{"formula": "MgCd7Ga", "sg": "Fmm2", "xc": "HSE06", "E_f [eV per atom]": 0.0}
{"formula": "PdNi₃GeSi (112̄0)", "sg": "P3m1", "case": "5.9 Å film", "xc": "r2SCAN", "E_vac − EF [eV]": 4.8}
{"formula": "Ni4Al", "sg": "I4/m", "xc": "PET-OMat-S (machine-learned potential)", "cell volume per atom [Å³ per atom]": 11}
{"formula": "ZrAuCu", "sg": "P-6m2", "case": "(11-20) surface, 8.9 Å film", "xc": "r²SCAN+SOC", "average DOS within approximately ±0.2 eV of the Fermi level [states/eV per atom]": 0.904}
{"formula": "Rb2NbF2Br4", "sg": "C2/m", "case": "(110) surface, 11.9 Å film", "xc": "PBEsol", "remark": "doubtful: a missing or small moment may come from starting with too little spin, or none", "average DOS within approximately ±0.2 eV of the Fermi level [states/eV per atom]": 0.523}
{"formula": "Sr3Ti2SnO9", "sg": "P-3m1", "case": "neutral Sr vacancy (site 2 of 2), 30-atom cell, from the pure elements", "xc": "LDA", "remark": "doubtful: it includes the strain energy of another functional's geometry", "E_form [eV]": 9.5}
{"formula": "CuIrGeS₄", "sg": "Imma", "case": "Ge-site Al, 1 in 4", "xc": "PBEsol", "calculated largest Eg near the Fermi energy [eV]": 0.608, "calculated energy gap between occupied and unoccupied states [eV]": 0.000}
{"formula": "ordered Sn₀.₂₅Si₀.₇₅O₂", "sg": "P3m1", "xc": "MS2", "hole effective mass (harmonic mean over directions) [m₀]": 2.173}